Calculated properties

Q: What does r2SCAN meta-GGA give for orthorhombic LaScAl2O6 (lanthanum scandium aluminum oxide) (Imm2, #44)?
A: The calculated density is 5.398 g/cm³, the mean nearest-neighbour distance is 1.961 angstrom, the a-axis lattice constant is 5.300 angstrom, the b lattice parameter is 7.414 angstrom, the lattice parameter c is 5.227 angstrom and the average nearest-neighbor distance at the 5-coordinate Sc site is 2.177 angstrom.

Task: estimate the r2SCAN meta-GGA result for orthorhombic CN2Ti3 (Cmcm, #63).
Answer: calculated density 5.226 g/cm³, mean nearest-neighbour distance 2.119 angstrom, a-axis lattice constant 4.262 angstrom, b lattice parameter 12.83 angstrom and lattice parameter c 4.267 angstrom

Q: What does DFT (PBEsol) give for TiNbAl2 (Pmmm)?
A: The calculated density is 5.039 g/cm³, the mean nearest-neighbour distance is 2.790 angstrom, the a-axis lattice constant is 2.817 angstrom, the b lattice parameter is 4.064 angstrom, the lattice parameter c is 5.607 angstrom and the average nearest-neighbor distance at the 12-coordinate Nb site is 2.836 angstrom.

Q: What does DFT (PBEsol) give for tetragonal GaInAs2 (gallium indium arsenide) (P4/mmm, #123)?
A: The calculated density is 6.685 g/cm³, the mean nearest-neighbour distance is 2.783 angstrom, the a-axis lattice constant is 3.569 angstrom, the lattice parameter c is 6.520 angstrom and the average nearest-neighbor distance at the 14-coordinate Ga site is 3.101 angstrom.

Task: estimate the DFT (PBEsol) result for cubic Mg4VN4 (magnesium vanadium nitride) (P-43m, #215) (biaxial ε∥ = -1.2%, (001) plane).
Answer: calculated density 3.164 g/cm³, mean nearest-neighbour distance 2.032 angstrom, minimum distance from N to its nearest neighbors 1.982 angstrom, longest N–neighbour distance in the first coordination sphere 2.132 angstrom and εzz (z normal to the (001) plane) 0.736 %

Q: What does DFT (PBEsol) give for tetragonal Sr2ZrHfO6 (strontium zirconium hafnium oxide) (I4/m, #87)?
A: The calculated density is 6.605 g/cm³, the mean nearest-neighbour distance is 2.175 angstrom, the a-axis lattice constant is 5.726 angstrom, the lattice parameter c is 8.297 angstrom and the minimum nearest-neighbour distance for Zr is 2.081 angstrom.

Measurements on Ni3Pt (Pm-3m) find a = 3.65 Å (L1_2).
Q: What does DFT (PBE) give for L12 Ni3Pt (Pm-3m)?
A: The calculated density is 12.62 g/cm³, the mean nearest-neighbour distance is 2.584 angstrom, the a-axis lattice constant is 3.655 angstrom and the average nearest-neighbor distance at the 12-coordinate Pt site is 2.584 angstrom.

Q: What does DFT (PBE) give for BO2N (Pmm2)?
A: The calculated density is 2.477 g/cm³, the mean nearest-neighbour distance is 1.440 angstrom, the a-axis lattice constant is 2.342 angstrom, the b lattice parameter is 2.782 angstrom, the lattice parameter c is 5.845 angstrom and the average nearest-neighbor distance at the 4-coordinate O site is 1.891 angstrom.

Task: estimate the r2SCAN meta-GGA result for Ga2AlAs3 (I-4m2).
Answer: calculated density 4.750 g/cm³, mean nearest-neighbour distance 2.454 angstrom, a-axis lattice constant 4.012 angstrom, lattice parameter c 17.00 angstrom and average nearest-neighbor distance at the 4-coordinate Ga site 2.457 angstrom

Task: estimate the DFT (PBEsol) result for tetragonal Fe-Co-Pt compound Fe2Co3Pt3 (P-4m2, #115).
Answer: calculated density 14.34 g/cm³, mean nearest-neighbour distance 2.574 angstrom, a-axis lattice constant 3.700 angstrom, lattice parameter c 7.389 angstrom and average nearest-neighbor distance at the 12-coordinate Pt site 2.627 angstrom

Q: What does DFT (PBE) give for CuPt-ordered AsIn2Sb?
A: The calculated density is 5.359 g/cm³, the mean nearest-neighbour distance is 2.730 angstrom, the a-axis lattice constant is 4.536 angstrom, the lattice parameter c is 22.24 angstrom and the average nearest-neighbor distance at the 4-coordinate In site is 2.780 angstrom.

Q: What does DFT (PBE) give for tetragonal Cu-Co-Ni compound Cu3Co3Ni4 (P4mm, #99)?
A: The calculated density is 8.944 g/cm³, the mean nearest-neighbour distance is 2.479 angstrom, the a-axis lattice constant is 2.511 angstrom, the lattice parameter c is 17.73 angstrom and the average nearest-neighbor distance at the 12-coordinate Cu site is 2.532 angstrom.

When Mg2Sn (Fm-3m) is measured, the density is 3.53 g/cm³ (antifluorite) and a = 6.765 Å (300 K).
Task: estimate the DFT (PBE) result for antifluorite Mg2Sn (Fm-3m, #225).
Answer: calculated density 3.520 g/cm³, mean nearest-neighbour distance 2.949 angstrom, a-axis lattice constant 6.809 angstrom and average nearest-neighbor distance at the 8-coordinate Sn site 2.949 angstrom

Q: What does DFT-LDA give for orthorhombic CaTaNb2O6 (calcium tantalum niobium oxide) (Amm2, #38)?
A: The calculated density is 6.926 g/cm³, the mean nearest-neighbour distance is 2.006 angstrom, the a-axis lattice constant is 2.867 angstrom, the b lattice parameter is 11.56 angstrom, the lattice parameter c is 7.274 angstrom and the average nearest-neighbor distance at the 10-coordinate Ca site is 2.592 angstrom.

In experiments on S (S8 molecular solid, Fddd), the density is 2.07 g/cm³ (298 K).
Task: estimate the PBE+D3(BJ) result for trigonal S (P3_121, #152).
Answer: calculated density 2.283 g/cm³, mean nearest-neighbour distance 2.088 angstrom, lattice parameter c 4.432 angstrom and minimum nearest-neighbour distance for S 2.088 angstrom

Task: estimate the DFT-LDA result for monoclinic CaSn2CdO4 (calcium tin cadmium oxide) (Pm, #6).
Answer: calculated density 5.421 g/cm³, mean nearest-neighbour distance 2.124 angstrom, a-axis lattice constant 5.064 angstrom, b lattice parameter 3.668 angstrom, lattice parameter c 7.701 angstrom and interaxial angle β in the conventional cell 103.5 deg

Q: What does DFT (PBEsol) give for InAlNSb (P3m1)?
A: The calculated density is 5.395 g/cm³, the mean nearest-neighbour distance is 2.156 angstrom, the a-axis lattice constant is 3.878 angstrom, the lattice parameter c is 6.560 angstrom and the average nearest-neighbor distance at the 4-coordinate N site is 2.194 angstrom.

Q: What does DFT (PBEsol) give for LiO4Ti2 spinel (biaxial ε∥ = +0.75%, (001) plane)?
A: The calculated density is 3.764 g/cm³, the mean nearest-neighbour distance is 1.992 angstrom, the minimum distance from Li to its nearest neighbors is 1.995 angstrom, the longest Li–neighbour distance in the first coordination sphere is 1.995 angstrom and the εzz (z normal to the (001) plane) is -0.759 %.

Q: What does DFT (PBEsol) give for orthorhombic InGaSb2 (indium gallium antimonide) (Ima2, #46)?
A: The calculated density is 5.665 g/cm³, the mean nearest-neighbour distance is 2.693 angstrom, the a-axis lattice constant is 8.921 angstrom, the b lattice parameter is 8.930 angstrom and the lattice parameter c is 12.60 angstrom.

In the lab, PbTiO3 (Pm-3m) shows a = 3.96 Å (cubic perovskite). In the lab, PbTiO3 (macedonite, tetragonal perovskite, P4mm) shows a density of 7.82 g/cm³.
Task: estimate the DFT (PBE) result for cubic PbTiO3 (Pm-3m).
Answer: calculated density 8.050 g/cm³, mean nearest-neighbour distance 2.149 angstrom, a-axis lattice constant 3.969 angstrom and average nearest-neighbor distance at the 12-coordinate Pb site 2.806 angstrom

Task: estimate the DFT (PBEsol) result for cubic AgWO3 (silver tungsten oxide) (Pm-3m, #221).
Answer: calculated density 9.623 g/cm³, mean nearest-neighbour distance 2.103 angstrom, a-axis lattice constant 3.885 angstrom and average nearest-neighbor distance at the 12-coordinate Ag site 2.747 angstrom

Q: What does DFT-LDA give for rhombohedral SSeZn2 (R3m, #160)?
A: The calculated density is 4.982 g/cm³, the mean nearest-neighbour distance is 2.326 angstrom, the a-axis lattice constant is 3.847 angstrom, the lattice parameter c is 18.87 angstrom and the average nearest-neighbor distance at the 4-coordinate Zn site is 2.357 angstrom.

Q: What does r2SCAN meta-GGA give for tetragonal BaPbZr2O6 (barium lead zirconium oxide) (P4/mmm, #123)?
A: The calculated density is 7.062 g/cm³, the mean nearest-neighbour distance is 2.260 angstrom, the a-axis lattice constant is 4.185 angstrom, the lattice parameter c is 8.364 angstrom and the average nearest-neighbor distance at the 12-coordinate Pb site is 2.952 angstrom.

Q: What does r2SCAN meta-GGA give for monoclinic Pb2ZnO3 (lead zinc oxide) (C2/m, #12)?
A: The calculated density is 7.460 g/cm³, the mean nearest-neighbour distance is 2.103 angstrom, the a-axis lattice constant is 10.73 angstrom, the b lattice parameter is 5.662 angstrom, the lattice parameter c is 8.157 angstrom and the interaxial angle β in the conventional cell is 108.5 deg.

Q: What does DFT (PBE) give for Sc2MnBiO6 (R3)?
A: The calculated density is 5.930 g/cm³, the mean nearest-neighbour distance is 2.091 angstrom, the a-axis lattice constant is 5.462 angstrom, the lattice parameter c is 14.63 angstrom and the average nearest-neighbor distance at the 6-coordinate Mn site is 2.072 angstrom.

Task: estimate the rev-vdW-DF2 result for tetragonal CuSnO2 (copper tin oxide) (P4mm, #99).
Answer: calculated density 5.532 g/cm³, mean nearest-neighbour distance 2.024 angstrom, a-axis lattice constant 3.824 angstrom, lattice parameter c 4.399 angstrom and average nearest-neighbor distance at the 4-coordinate Cu site 1.945 angstrom

When HfSiO4 (hafnon, zircon type, I41/amd) is measured, the density is 7 g/cm³.
Q: What does DFT (PBEsol) give for HfSiO4 (P312)?
A: The calculated density is 3.264 g/cm³, the mean nearest-neighbour distance is 1.698 angstrom, the a-axis lattice constant is 5.811 angstrom, the lattice parameter c is 9.415 angstrom and the average nearest-neighbor distance at the 4-coordinate Hf site is 1.926 angstrom.

Task: estimate the PBE+D3(BJ) result for hexagonal As2Cl2SbV (P-6m2, #187).
Answer: calculated density 4.784 g/cm³, mean nearest-neighbour distance 2.673 angstrom, a-axis lattice constant 3.582 angstrom, lattice parameter c 12.29 angstrom and average nearest-neighbor distance at the 3-coordinate Cl site 2.904 angstrom

Task: estimate the DFT (PBEsol) result for Sr2RuSnO6 (P4/mbm).
Answer: calculated density 6.499 g/cm³, mean nearest-neighbour distance 2.118 angstrom, a-axis lattice constant 5.524 angstrom and lattice parameter c 8.222 angstrom

Task: estimate the DFT (PBE) result for Ge3Si3N8 (R-3m).
Answer: calculated density 5.269 g/cm³, mean nearest-neighbour distance 1.849 angstrom, a-axis lattice constant 5.695 angstrom, lattice parameter c 13.94 angstrom and average nearest-neighbor distance at the 6-coordinate Ge site 1.993 angstrom

Task: estimate the DFT (PBEsol) result for tetragonal Nb2AuCuSi4 (niobium gold copper silicide) (P-4m2, #115).
Answer: calculated density 7.957 g/cm³, mean nearest-neighbour distance 2.572 angstrom, a-axis lattice constant 3.609 angstrom, lattice parameter c 8.949 angstrom and average nearest-neighbor distance at the 12-coordinate Nb site 2.805 angstrom

Task: estimate the r2SCAN meta-GGA result for orthorhombic GeHfO8Si2 (Pmmm, #47).
Answer: calculated density 6.369 g/cm³, mean nearest-neighbour distance 1.841 angstrom, a-axis lattice constant 2.856 angstrom, b lattice parameter 6.299 angstrom, lattice parameter c 6.308 angstrom and average nearest-neighbor distance at the 6-coordinate Hf site 1.994 angstrom